Simulation summary

compound  symmetry  case  method  remark  result
amorphous In-Ga-Zn-O (In:Ga:Zn = 3:1:2)  -  O atom (bonded to 2 In and 1 Zn; 2.41 Å from the defect) at interstitial H (charge -1; as a hydroxyl; nearest metals In at 2.6 Å, In at 2.6 Å, Ga at 2.7 Å, Zn at 2.8 Å and In at 3.1 Å)  DFT-r2SCAN  not checked against measurements; a learned potential made the glass; it may ionize in a larger cell; metals trap two of the electrons, and in HSE06 such forms are almost never as stable as charge +1; without the cell's charged background, about 0.2 eV higher per unit of positive charge; with the core hole its sign may differ  initial-state O 1s binding-energy shift (relative to its element's mean in the defect-free film) -0.62 eV; initial-state O 1s binding-energy shift (relative to the same atom without the defect) 0.12 eV
monoclinic HfO2(-111) hydroxylated to 2.3 bridged and 2.3 terminal OH groups/nm²  -  surface Hf atom (bonded to 6 O, and to O of the adsorbate; 1.5 Å below the adsorbate-free surface's top heavy atom) beside the adsorbed product of the step O-H* + Hf(MeCp)2Me(OMe) → O-Hf(MeCp)2(OMe)* + CH4, coverage 0.76 per nm²  r²SCAN ΔSCF on r²SCAN+rVV10 geometries  its lab check passed, but had no case like this; the product may have lower forms; less sure for a transition metal in a compound  core-level Hf 4f7/2 binding-energy shift (relative to the substrate's own line) 0.18 eV; initial-state part of the Hf 4f7/2 shift (relative to the substrate's own line) 0.13 eV; final-state (screening) part of the Hf 4f7/2 shift (relative to the substrate's own line) 0.05 eV
wurtzite ZnO(0001) surface hydroxylated with 5.6 OH/nm² at bridging sites  -  reaction O-H* + SiMe3(NMe2) → O-SiMe3* + HNMe2 (SiMe3(NMe2) = (dimethylamino)trimethylsilane), 1.08 nm² cell  r²SCAN+rVV10  this method missed its lab check on barriers; a lower path may exist; the polar slab has an unscreened field  transition-state energy (relative to the separated reactants) 0.04 eV
zinc-blende ZnSe  F-43m, #216  Ta-for-Zn substitution  DFT-HSE06  spin-orbit coupling matters here, and is left out; less sure for a partly filled d or f shell; the host's gap may be too narrow  transition level above valence band (+3/+2) 0.42 eV; transition level below conduction band (+3/+2) 2.00 eV; transition level above valence band (+2/+1) 0.86 eV; transition level below conduction band (+2/+1) 1.56 eV
unsupported (001) nanosheet comprising 2 cationic layers of t-ZrO2 (P42/nmc)  -  indexed on a 3.6 × 3.6 × 5.2 Å cell, in-plane lattice relaxed, with areas as cut, bare  one-shot HSE06 on r²SCAN+rVV10 orbitals and geometries  not checked against measurements; the k-mesh can miss a band edge  electron affinity (from the bulk band edge, mean of both faces) 2.83 eV
Si dangling bond (backed by three Si) with N in place of the Si near the interface of nitrided SiO2 on Si(001)  -  1.4 Å into the Si from interface 1  DFT-HSE06  one site in one model; not checked against measurements  passivation reaction energy (negative if exothermic) exchanging atoms with N2 molecules and Si (Fermi level at mid-gap of Si) -0.79 eV
BuPO3H2 adsorbed on TiN(111), with a full layer of O in the places of the next N, and H on one O in three  -  coverage 0.62 per nm², intact  r²SCAN+rVV10  an idealized termination  shortest hydrogen bond (O-H···O, from the surface's H to the acceptor) 1.44 Å; largest change in O-H bond length on adsorption 0.046 Å; largest change in P-O bond length on adsorption -0.027 Å
single Ru atom adsorbed on Ti(0001)  -  unreacted with the surface  DFT-PBEsol  the same calculation in r2SCAN+rVV10 missed its lab check; includes a change of the slab's own moment; the program warned about an electronic state; the slab's magnetism may be an artefact  binding energy against the free atom (positive if bound) 7.96 eV
Ru interstitial in a-In2O3  -  mean over cells' lowest sites  DFT-r2SCAN  not checked against measurements; a learned potential made the glass; charge or spin leaves the guest in some cells; inside a band  transition level above valence band (0/-1) 2.67 eV
amorphous In-Ga-Zn-O (In:Ga:Zn = 1:1:4)  -  O vacancy holding one H (charge 0; as H on metal; the missing O was bonded to 1 Ga and 2 Zn; nearest metals Ga at 1.8 Å, Zn at 1.9 Å, Zn at 2.1 Å, Zn at 3.2 Å and Zn at 3.2 Å)  HSE06 on r²SCAN geometries  not checked against measurements; a learned potential made the glass; this form is never the stable one in HSE06  standard deviation of the whole ESR pattern from In, Ga and H hyperfine splittings 79.1 mT; standard deviation of the whole ESR pattern from In, Ga and H hyperfine splittings (without the nucleus that adds most) 8.2 mT; participation ratio of the spin (as a share of a cell of about 160 atoms) 0.039
amorphous In-Ga-Zn-O (In:Ga:Zn = 4:1:1)  -  O atom (bonded to 3 In; 3.07 Å from the defect) at an O vacancy (charge 0; the missing O was bonded to 3 In and 1 Zn; nearest metals Zn at 1.9 Å, In at 2.0 Å, In at 2.1 Å, In at 2.3 Å and In at 3.7 Å)  HSE06 on r²SCAN geometries  such values missed their lab check; a learned potential made the glass; it may ionize in a larger cell; the sign means little, as η is near 1  quadrupole coupling C_Q of ¹⁷O 2.48 MHz
methylated a-SiO2 (SiOCH model) with 2.8 Si-CH3 and 1.4 OH per nm²  -  reaction O-H* + Ru(dmbd)(CO)3 → O-Ru(CO)3(dmbd·H)* (Ru(dmbd)(CO)3 = tricarbonyl(2,3-dimethylbutadiene)ruthenium) at a full inhibitor layer of acetic acid (bound by AcOH + OH* → C2H3O2* + H2O; 0.7 per nm²), 1.45 nm² cell, gas at 10 Pa  transition-state theory on r²SCAN+rVV10  not checked against measurements; an unconfirmed saddle; one patch of a glass that a learned potential made; the product can fall back, so it assumes a further step that takes 1 s; the slab may have a lower form; with estimated vibrations  log10 of the net rate per site in s⁻¹, ignoring competing reactions (150 °C) -33.9; log10 of the net rate per site in s⁻¹, ignoring competing reactions (250 °C) -30.3; log10 of the net rate per site in s⁻¹, ignoring competing reactions (350 °C) -27.9
aqueous oxidation of the Si-C bond of Si(OH)3-CH3 (a cluster model of a low-k organosilicate) by HO2⁻  -  3 further explicit waters, etchant at 1 mol/L, multistep oxidation  LC-ωPBE-D3(BJ)/SMD//B3LYP-D4  this method missed its lab check  Gibbs energy barrier at 25 °C (largest rise from the reactants or any minimum reached first) 156.5 kJ/mol; log10 of the Eyring rate per bond in s⁻¹ (25 °C, 1 mol/L of etchant) -14.6
bixbyite In2O3  Ia-3, #206  Bi-for-In substitution, on the In site with 6 O neighbours at a mean 2.19 Å, net spin 0 μB at charge +2 and 1 μB at charge +1, in a metastable form at charge +2  DFT-r2SCAN  such values missed their lab check  relaxation energy (charge +2, from the geometry of charge +1) 0.80 eV; Huang Rhys factor (charge +2, from the geometry of charge +1) 15; effective phonon energy (charge +2, along the +2/+1 configuration coordinate) 51 meV; effective phonon energy (charge +1, along the +2/+1 configuration coordinate) 46 meV
clean β-Mo2N(001) with an adsorbed O atom  -  coverage 0.69 per nm²  rev-vdW-DF2  the surface is metastable, as it has a lower form  shortest bond from adsorbate O to surface Mo 2.00 Å
bare Mo(110)  -  surface Mo atom (bonded to 10 Mo, and to Si of the adsorbate; 0.1 Å above the adsorbate-free surface's top heavy atom) beside the adsorbed product of the step SiH2Cl2 → SiH2Cl* + Cl*, coverage 0.89 per nm²  r²SCAN+rVV10  the product may have lower forms  shortest bond length Mo-Mo 2.69 Å; longest bond length Mo-Mo 3.17 Å; bond length Mo-Si (to the adsorbate) 2.56 Å